With HSE06, we obtain for a W(Si) center in 3C-silicon carbide (3C polytype, q = 0, S = 1, near-T_d) a net spin on all the C atoms of 0.27 electrons, a net spin on all the Si atoms of 0.31 electrons and a net spin on all the W atoms of 1.42 electrons.